We ran G0W0 from r2SCAN on CsBr2F (space group P4/mmm) and found that its minimum direct band gap E<sub>g</sub> (G0W0 on r2SCAN) is 4.70 eV and its minimum direct gap minus fundamental gap from G0W0 on top of r2SCAN is 0.09 eV. We ran G0W0 from r2SCAN on BaB<sub>2</sub>O<sub>3</sub>F<sub>2</sub> (space group P2<sub>1</sub>) (start: r²SCAN) and found that its minimum direct band gap E<sub>g</sub> (G0W0 on r2SCAN) is 10.81 eV and its minimum direct gap minus fundamental gap from G0W0 on top of r2SCAN is 0.26 eV.